| crystal | space group | functional | remark | formation energy [eV per atom] |
|---|---|---|---|---|
| Ca2In4O9Sr | R32 | MACE-MPA-0+D3(BJ) (machine-learned potential) | - | -2.25 |
| Ta2Ru5 | R-3m | r²SCAN+SOC | doubtful: it includes the strain energy of another functional's geometry | 0.12 |